Computed values

amorphous SiO2 film surface with an areal OH density of 4.1/nm², reaction O-H* + MoCl5 → O-MoCl4* + HCl at a full inhibitor layer of trimethoxy(phenyl)silane (bound by SiPh(OMe)3 + H* → SiC8H11O2* + CH4O; 2.1 per nm²), less one molecule per cell,, surface cell area 1.45 nm², p = 10 Pa / transition-state theory on r2SCAN+rVV10 (remark: not checked against measurements; one patch of a glass that a learned potential made; the reference layer relaxed to a lower form; the slab has a lower form; with estimated vibrations) / log10(net TOF / s⁻¹) at 250 °C, without competing reactions -0.8 / log10(net TOF / s⁻¹) at 400 °C, without competing reactions -0.7 / log10(net TOF / s⁻¹) at 550 °C, without competing reactions -0.7